Computed values

Mg<sub>2</sub>FeGa<sub>3</sub> [P6<sub>3</sub>/mmc], neutral magnesium antisite on the iron site, supercell of 36 atoms
functional: optB88-vdW
density of states within about 0.4 eV of the Fermi energy: 0.528 states/eV per atom
degree of spin polarisation around E<sub>F</sub>: -32.22 %
net magnetic moment of the simulation cell (spin only): 6.17 Bohr magnetons
highest spin moment of any atom: 1.428 Bohr magnetons

double perovskite NaLa<sub>2</sub>RuO<sub>6</sub>, calcium on the sodium site, 1 of 4 replaced
functional: SCAN+rVV10
remark: not the ground state; doubtful: it includes the strain energy of another functional's geometry
substitution energy: -2.5 eV